diamond cubic Si (space group Fd-3m), As–F defect pair (As_Si–F_i), ground-state structure at each charge state q by DFT-HSE06 (remark: the pair may not be bound) → transition level above the valence band top at a hydrostatic volume change of -1.5% (+2/0) 0.231 eV, transition level above the valence band top at a hydrostatic volume change of +1.5% (+2/0) 0.289 eV, transition level above the valence band top at -2% biaxial strain in the (001) plane in the most favourable orientation (+2/0) 0.120 eV, transition level above the valence band top at +2% biaxial strain in the (001) plane in the most favourable orientation (+2/0) 0.145 eV, transition level above the valence band top at -1% strain under uniaxial stress along [110] in the most favourable orientation (+2/0) 0.196 eV, transition level above the valence band top at +1% strain under uniaxial stress along [110] in the most favourable orientation (+2/0) 0.254 eV
monoclinic HfO2, Au replacing Hf (AuHf), ground-state structure at each charge state q by DFT-HSE06 (remark: the supercell may bias an open shell's anisotropy; not checked against measurements) → transition level above the valence band top at a hydrostatic volume change of -1.5% (+2/+1) 0.262 eV, transition level above the valence band top at a hydrostatic volume change of +1.5% (+2/+1) 0.283 eV, transition level above the valence band top at -2% biaxial strain in the (001) plane (+2/+1) 0.266 eV, transition level above the valence band top at +2% biaxial strain in the (001) plane (+2/+1) 0.327 eV, transition level above the valence band top at -1% strain under uniaxial stress along [100] (+2/+1) 0.301 eV, transition level above the valence band top at +1% strain under uniaxial stress along [100] (+2/+1) 0.220 eV
zinc-blende SiC, B replacing Si (BSi), ground-state structure at each charge state q by DFT-HSE06 (remark: not checked against measurements) → transition level above the valence band top at a hydrostatic volume change of -1.5% (0/-1) 0.342 eV, transition level above the valence band top at a hydrostatic volume change of +1.5% (0/-1) 0.431 eV, transition level above the valence band top at -2% biaxial strain in the (001) plane in the most favourable orientation (0/-1) 0.250 eV, transition level above the valence band top at +2% biaxial strain in the (001) plane in the most favourable orientation (0/-1) 0.333 eV, transition level above the valence band top at -1% strain under uniaxial stress along [110] in the most favourable orientation (0/-1) 0.314 eV, transition level above the valence band top at +1% strain under uniaxial stress along [110] in the most favourable orientation (0/-1) 0.392 eV
wurtzite AlN (space group P63mc), Ta on Al's site, in its lowest form at each charge by DFT-HSE06 (remark: not checked against measurements) → transition level above the valence band top at a hydrostatic volume change of -1.5% (+1/0) 4.037 eV, transition level above the valence band top at a hydrostatic volume change of +1.5% (+1/0) 4.007 eV, transition level above the valence band top at -2% biaxial strain in the (001) plane (+1/0) 4.266 eV, transition level above the valence band top at +2% biaxial strain in the (001) plane (+1/0) 3.793 eV, transition level above the valence band top at -1% strain under uniaxial stress along [100] in the most favourable orientation (+1/0) 4.084 eV, transition level above the valence band top at +1% strain under uniaxial stress along [100] in the most favourable orientation (+1/0) 3.996 eV
α-quartz SiO2, Zn replacing Si (ZnSi), ground-state structure at each charge state q by DFT-HSE06 (remark: the supercell may bias an open shell's anisotropy; not checked against measurements) → transition level above the valence band top at a hydrostatic volume change of -1.5% (-1/-2) 3.204 eV, transition level above the valence band top at a hydrostatic volume change of +1.5% (-1/-2) 3.198 eV, transition level above the valence band top at -2% biaxial strain in the (001) plane (-1/-2) 3.225 eV, transition level above the valence band top at -1% strain under uniaxial stress along [100] in the most favourable orientation (-1/-2) 3.201 eV, transition level above the valence band top at +1% strain under uniaxial stress along [100] in the most favourable orientation (-1/-2) 3.179 eV
C (space group Fd-3m), vacancy of C next to a vacancy of C, in its lowest form at each charge by DFT-HSE06 (remark: the spin is unsure) → transition level above the valence band top at a hydrostatic volume change of -1.5% (-1/-2) 3.109 eV, transition level above the valence band top at a hydrostatic volume change of +1.5% (-1/-2) 3.097 eV, transition level above the valence band top at +2% biaxial strain in the (001) plane in the most favourable orientation (-1/-2) 2.922 eV, transition level above the valence band top at -1% strain under uniaxial stress along [110] in the most favourable orientation (-1/-2) 3.097 eV, transition level above the valence band top at +1% strain under uniaxial stress along [110] in the most favourable orientation (-1/-2) 3.082 eV
monoclinic ZrO2, Sn replacing Zr (SnZr), ground-state structure at each charge state q by DFT-HSE06 (remark: not checked against measurements) → transition level above the valence band top at a hydrostatic volume change of -1.5% (0/-2) 4.580 eV, transition level above the valence band top at a hydrostatic volume change of +1.5% (0/-2) 4.315 eV, transition level above the valence band top at -2% biaxial strain in the (001) plane (0/-2) 4.758 eV, transition level above the valence band top at +2% biaxial strain in the (001) plane (0/-2) 4.134 eV, transition level above the valence band top at -1% strain under uniaxial stress along [100] (0/-2) 4.517 eV, transition level above the valence band top at +1% strain under uniaxial stress along [100] (0/-2) 4.363 eV
α-Al2O3 (space group R-3c), interstitial Ni, in its lowest form at each charge by DFT-HSE06 (remark: the supercell may bias an open shell's anisotropy; not checked against measurements) → transition level above the valence band top at a hydrostatic volume change of -1.5% (+1/0) 6.257 eV, transition level above the valence band top at a hydrostatic volume change of +1.5% (+1/0) 6.185 eV, transition level above the valence band top at -2% biaxial strain in the (001) plane (+1/0) 6.270 eV, transition level above the valence band top at +2% biaxial strain in the (001) plane (+1/0) 5.889 eV, transition level above the valence band top at -1% strain under uniaxial stress along [100] in the most favourable orientation (+1/0) 6.236 eV, transition level above the valence band top at +1% strain under uniaxial stress along [100] in the most favourable orientation (+1/0) 6.182 eV
HfZrO4 (space group Pc), Al on Hf's site next to a vacancy of O, an ordered alloy, in its lowest form at each charge by DFT-HSE06 (remark: the supercell may bias an open shell's anisotropy; not checked against measurements) → transition level above the valence band top at a hydrostatic volume change of -1.5% (0/-1) 4.342 eV, transition level above the valence band top at a hydrostatic volume change of +1.5% (0/-1) 4.303 eV, transition level above the valence band top at -2% biaxial strain in the (001) plane (0/-1) 4.312 eV, transition level above the valence band top at +2% biaxial strain in the (001) plane (0/-1) 4.313 eV, transition level above the valence band top at -1% strain under uniaxial stress along [100] (0/-1) 4.301 eV, transition level above the valence band top at +1% strain under uniaxial stress along [100] (0/-1) 4.340 eV
beta-Ga2O3, C–N defect pair (CO–NO), ground-state structure at each charge state q by DFT-HSE06 (remark: its two charges lie on unlike sites or axes; not checked against measurements) → transition level above the valence band top at a hydrostatic volume change of -1.5% (+1/-1) 2.697 eV, transition level above the valence band top at a hydrostatic volume change of +1.5% (+1/-1) 2.703 eV, transition level above the valence band top at -2% biaxial strain in the (001) plane (+1/-1) 2.912 eV, transition level above the valence band top at +2% biaxial strain in the (001) plane (+1/-1) 2.420 eV, transition level above the valence band top at -1% strain under uniaxial stress along [100] (+1/-1) 2.763 eV, transition level above the valence band top at +1% strain under uniaxial stress along [100] (+1/-1) 2.633 eV
beta-Si3N4, Mg–O defect pair (MgSi–ON), ground-state structure at each charge state q by DFT-HSE06 (remark: the supercell may bias an open shell's anisotropy; not checked against measurements) → transition level above the valence band top at a hydrostatic volume change of -1.5% (+1/0) 0.015 eV, transition level above the valence band top at a hydrostatic volume change of +1.5% (+1/0) 0.042 eV, transition level above the valence band top at +2% biaxial strain in the (001) plane (+1/0) 0.058 eV, transition level above the valence band top at -1% strain under uniaxial stress along [100] in the most favourable orientation (+1/0) 0.043 eV, transition level above the valence band top at +1% strain under uniaxial stress along [100] in the most favourable orientation (+1/0) 0.071 eV